Simulation summary

1. ordered Sr0.2Ca0.8O [No. 166]: an optimally tuned hybrid with spin-orbit coupling calculated band gap 6.09 eV
2. UAu2Bi7 [No. 12]: DFT (r2SCAN) ρ 10.60 g cm⁻³, decomposition energy ΔE_d (compound minus competing phases) 38 meV atom⁻¹, cohesive energy 2.93 eV/atom, DOS at E_F 0.40 per eV per atom
3. Ar2NaSbF6 [No. 225]: DFT-PBE volume per atom 18.8 Å³/atom
4. Fe(BF4)F [No. 85]: PBEsol+U+V (U and V by linear response) band gap calculated with PBEsol+U+V 5.96 eV
5. Na2LuYS4 [No. 166]: DFT (r2SCAN) enthalpy of formation -2.12 eV/atom
6. TlCuAuO4 [C2/c]: DFT (r2SCAN) degree of spin polarisation of a current flowing in the best direction 0.0 %, largest altermagnetic band splitting 0.00 eV, average altermagnetic (AM) splitting of opposite-spin bands 0.000 eV, altermagnetic (AM) stabilisation energy ΔE = min(E_non-AM) − min(E_AM) -3.2 meV per magnetic atom
7. LiCoVO4 [Imma]: DFT (r2SCAN) calculated band gap 0.95 eV
8. ordered K0.5Li1.5S [No. 31]: r2SCAN+rVV10 total magnetic moment per atom 0.00 Bohr magnetons per atom
9. SeS2 [C2]: HSE06+D3 volume per atom 24.5 Å³/atom
10. Cs2AgTcBr6 [Fm-3m]: DFT (r2SCAN) ρ 4.99 g cm⁻³, cohesive energy 2.97 eV/atom
11. Rb2Li2SiO4 [No. 2]: DFT (r2SCAN) volume per atom 14.2 Å³/atom
12. Na4GeSe4 [P-421c]: DFT-PBE enthalpy of formation -0.90 eV/atom